DFT results

| crystal | space group | system | method | remark | result |
|---|---|---|---|---|---|
| BaCa<sub>2</sub>O<sub>3</sub> | P-3m1, trigonal | Ag atom occupying a Ca lattice site | r2SCAN, against HSE06's band edges | - | donor depth below E<sub>c</sub> 2.65 eV; acceptor energy level E<sub>A</sub> measured from the top of the valence band 1.51 eV; deepest defect level measured from the nearest band edge 1.51 eV |
| Cu<sub>7</sub>FeV<sub>8</sub>O<sub>32</sub> | Cm, monoclinic | - | r2SCAN+U+rVV10 | - | mass density 4.67 g/cm3; decomposition energy (negative if stable) 121 meV per atom |
| Al7Ta16AsO48 | Fmmm | - | r2SCAN meta-GGA | - | V/N 11 Å3/atom |
| Fe<sub>2</sub>Zn<sub>5</sub> | P4/mbm, tetragonal | - | revTPSS | - | heat of formation 0.0 eV atom⁻¹ |
| Mg<sub>2</sub>HgSe<sub>3</sub> | Cmc2<sub>1</sub>, orthorhombic | neutral Se vacancy, in the selenium-rich limit | r2SCAN+rVV10 | - | ΔE<sub>f</sub> 2.4 eV |
| Mg<sub>2</sub>WMoO<sub>6</sub> | P1, triclinic | - | r2SCAN+U | - | calculated band gap 1.7 eV |
| AlHf<sub>3</sub>N<sub>4</sub>(110) surface | Pm-3m, cubic | - | r2SCAN+rVV10 | - | work function Φ 2.6 eV |
| MgZr<sub>3</sub>O | Cmcm, orthorhombic | He interstitial | r2SCAN meta-GGA | - | He binding energy (one added atom) -2.22 eV; excess volume of the cell with one added He atom over the pristine cell 6.0 Å³; change in total magnetic moment of the cell on adding one He atom 0.00 μB |
| ZrTiN2 | R-3m | (10-14) surface | the study of adsorption in HSE06 (starting from r2SCAN's structures) | - | ΔE_H* (HSE06) -0.19 eV; ΔE_S* (HSE06) -1.50 eV; HSE06 adsorption energy of H relative to that of S 1.31 eV |
| LaNiAs | P6<sub>3</sub>/mmc, hexagonal | elements: metals | r2SCAN+rVV10 | another defect is cheaper | lowest energy change on exchanging the positions of two dissimilar atoms 2.59 eV |
| Sn5Se4 | P21/c | (100) surface | r2SCAN meta-GGA | - | adsorption energy of the undissociated CO<sub>2</sub> molecule with the r²SCAN meta-GGA -0.15 eV |
| Ga<sub>2</sub>SiSe | I-42d, tetragonal | - | HISS | - | calculated electronic band gap at the HISS level 2.04 eV; calculated HISS minimum direct gap minus fundamental gap 0.18 eV |